First-principles data

GGA-PBEsol predicts that orthorhombic NbPO$_{5}$ has a maximum distance from P to its first-shell neighbors of 1.542 Å.

GGA-PBEsol predicts that CrNbN$_{2}$ (Pmm2, #25) has a density of electronic states g(E) within roughly 0.2 eV on either side of the Fermi level of 0.453 states/eV per atom and a Fermi velocity averaged over the Fermi surface of 2.706 10⁵ m/s.

GGA-PBE predicts that Si$_{2}$P$_{2}$O (Cmc2$_{1}$, #36) has an electron band mass of 0.43 mₑ.

PET-OMat-S (machine-learned potential) gives Sc$_{2}$BeP$_{2}$Se (P$\bar{6}$m2, #187) (remark: without LO-TO splitting) a maximum zone-center phonon frequency (no LO-TO splitting) of 906 cm^-1.

revTPSS gives ordered Sn$_{0.25}$Si$_{0.75}$O$_{2}$ (C2/m, #12) an orientationally averaged effective hole mass (harmonic average) of 1.299 mₑ.

r²SCAN gives Ge$_{2}$Bi$_{2}$Se$_{5}$ (Cm, #8) a V/N of 28.2 Å³ per atom.

GGA-PBEsol predicts that Pd$_{6}$PtFe$_{7}$ (P4/mmm, #123) (+0.75% (001) biaxial strain) has an a-axis lattice constant of 2.692 Å, a length of lattice vector c of 25.73 Å, a ρ of 10.90 g/cm³, an average nearest-neighbor distance ⟨d$_{NN}$⟩ of 2.645 Å, a shortest bond length from Pt to its first coordination sphere of 2.651 Å and a maximum distance from Pt to its first-shell neighbors of 2.692 Å.

PET-MAD-S 1.6 (machine-learned potential) gives Ta2NbWRu4 (P4mm) a second-order elastic constant C$_{44}$ of 32.33 GPa, a Poisson's ratio (Voigt–Reuss–Hill average) of 0.397, a polycrystalline longitudinal elastic wave velocity v$_{l}$ of 4.446 km/s, an isotropic aggregate V$_{S}$ of 1.834 km/s and an elastic-constant Debye temperature T$_{D}$ of 247.5 K.